First-principles data

CNMe adsorbed on α-cristobalite SiO2(101) with 4.9 single silanols per nm², associative (non-dissociative) adsorption at 0.61 nm⁻²
functional: ωB97M-V//r2SCAN+rVV10
remark: the same calculation in r2SCAN+rVV10 missed its lab check
energy of adsorption, negative when adsorption is favorable: -0.64 eV

HCl adsorbed on Si(111), with one H on each top Si atom, coverage 0.87 per nm², intact
functional: RPA@PBEsol//r2SCAN+rVV10
remark: not checked against measurements
energy of adsorption, negative when adsorption is favorable: -0.07 eV